[r²SCAN+rVV10] OH-terminated α-cristobalite SiO2(101) with 4.9 single Si-OH groups per nm², band of the bend of OH bonded to Hf and Si (one mode per cell) at the reacting site after the step Hf-O-H* + Ti(OMe)4 → Hf-O-Ti(OMe)3* + MeOH (earlier: HfCl4 binds at O-H and loses Cl as HCl, then H2O replaces the grafted group's Cl with OH, releasing HCl (three times)), 1.6 nm² surface cell (remark: not checked against measurements; the product may have lower forms): integrated IR absorption intensity per cell, polarised along the surface normal = 5.5 km/mol